With r²SCAN+rVV10, we obtain for rhombohedral Pt$_{2}$KSe$_{3}$ in No. 166 an isochoric specific heat at 298 K of 0.214 J/(g K).